Al3GaO4 (P1), +2.4% uniaxial strain along [001], other dimensions held by DFT-r2SCAN → static dielectric constant 6.8
BeInAlTe4 (I-4) by DFT-PBEsol (remark: doubtful) → static dielectric constant 11.8
KGaO2 (P63/mmc) by DFT-r2SCAN → static dielectric constant 11.0
NaLiTiTeO6 (R3) by r2SCAN+D3(BJ)-ATM → static dielectric constant 12.3
Zn3Zr2TiN6 (P31m) by DFT-PBEsol → static dielectric constant 52.8
Li2SnSSe2 (Imm2) by DFT-PBEsol (remark: doubtful) → static dielectric constant 8.6
Mg3HgO4 (C2/m) by DFT-PBEsol (remark: doubtful) → static dielectric constant 19.3
B-Ta2O5 (C2/c) by DFT-r2SCAN → static dielectric constant 32.1; vs observed: Ta2O5 (phase not stated): static permittivity = 25 (bulk material)
chalcopyrite-type CuPN2, (110) in-plane biaxial strain of -0.8% by r2SCAN+D3(BJ) → static dielectric constant 10.1
KCuCl2 (I-42d), -1.5% biaxial strain in the (001) plane by DFT-r2SCAN → static dielectric constant 8.3
K3NaSe2 (P-4m2) by DFT-PBEsol → static dielectric constant 7.6
FrKI2 (R-3m), +3% biaxial strain in the (0001) plane, other dimensions held by DFT-PBEsol → static dielectric constant 6.6
Be2Si2P3As (C2) by DFT-PBEsol (remark: doubtful) → static dielectric constant 11.1
BiTlF6 (R-3) by DFT-r2SCAN (remark: doubtful: it relaxed to a cell whose proportions differ from the given one's by over 8%) → static dielectric constant 10.8
Hf2ZrTiO8 (Cmm2) by DFT-PBEsol → static dielectric constant 65.2
RbGaBrCl2 (P1) by DFT-r2SCAN → static dielectric constant 5.3
LiKAl2S4 (I-4) by DFT-r2SCAN → static dielectric constant 8.6
scandium sesquisulfide (Sc2S3) (R-3), under 1.5 GPa pressure by DFT-r2SCAN → static dielectric constant 18.2
caesium peroxide (CsO) (Cmce) by r2SCAN+D3(BJ)-ATM → static dielectric constant 8.3
CsIF6 (R-3m) by DFT-PBEsol → static dielectric constant 7.9
NaBa4CuC2O10 (I-42m), at 6 GPa by DFT-r2SCAN → static dielectric constant 11.9
calcia (CaO), ε_[110] = +1.6%, uniaxial by DFT-PBEsol → static dielectric constant 15.9; vs observed: unstrained CaO (Fm-3m): static permittivity = 11.8 (283 K, at 2 MHz)
FrAgCu2TeSe (C2/m), 2:2 superlattice by DFT-r2SCAN → static dielectric constant 6.8
MgInGaTe2S2 (P1) by DFT-PBEsol → static dielectric constant 10.9
BeMg3Te3S (Cm) by DFT-r2SCAN → static dielectric constant 7.6
BaAsH (R3m) by DFT-PBEsol (remark: doubtful) → static dielectric constant 15.8
MgZn5O6 (P-3m1), under 6 GPa pressure by r2SCAN+D3(BJ)-ATM → static dielectric constant 17.4
CsKLi2S2 (P4mm) by DFT-PBEsol → static dielectric constant 8.7
Be2C3 (Pnnm), uniaxial strain ∥ [010]: +3.6%, transverse dimensions constant by DFT-r2SCAN → static dielectric constant 14.3
cubic perovskite BZO by DFT-r2SCAN → static dielectric constant 53.8; vs observed: static permittivity = 40 (ceramic, at 7 GHz)
AuNCO (Cmcm) by r2SCAN+D4 → static dielectric constant 7.2
Rb2PtS2 (Immm), at the lattice parameters of K2PtS2 by DFT-r2SCAN → static dielectric constant 7.3